First-principles data

A freestanding sheet of Hf1 S1 Te1 (+0.5% biaxial strain in its plane) was studied in MS2 (remark: doubtful), where its work function equals 4.70 eV.

Within DFT (PBE), a freestanding sheet of HfSnSe4 (hafnium tin selenide) is found to have a work function of 5.75 eV.

Within DFT-LDA, a freestanding sheet of Nb2 S3 Se1 (remark: doubtful) is found to have a work function of 6.21 eV.

Within PW91, a freestanding sheet of Nb1 O1 Te1 (remark: doubtful) is found to have a work function of 4.46 eV.

A freestanding sheet of InNbS3 (indium niobium sulfide) (+1.5% biaxial strain in its plane) was studied in PBEsol+SOC (remark: doubtful), where its work function equals 4.30 eV.

A freestanding sheet of Bi2 Ge1 Te4 was studied in PBEsol+SOC (remark: doubtful), where its work function equals 4.60 eV.

Within DFT (PBE), a freestanding sheet of TaWS4 (tantalum tungsten sulfide) is found to have a work function of 5.81 eV.

Within r2SCAN+rVV10, a freestanding sheet of Hf1 Se2 Sn1 Te2 (remark: doubtful) is found to have a work function of 5.64 eV.

Within DFT (PBE), a freestanding sheet of Mo1 Re1 S2 Se2 (+0.5% biaxial strain in its plane) (remark: doubtful) is found to have a work function of 4.07 eV.

Within DFT (PBE), a freestanding sheet of VSnSe4 (vanadium tin selenide) is found to have a work function of 5.38 eV.

A freestanding sheet of S2 Se2 Ti1 W1 was studied in DFT (PBEsol) (remark: doubtful), where its work function equals 5.24 eV.

A freestanding sheet of S3 Se1 Ti1 W1 was studied in DFT (PBEsol) (remark: doubtful), where its work function equals 5.99 eV.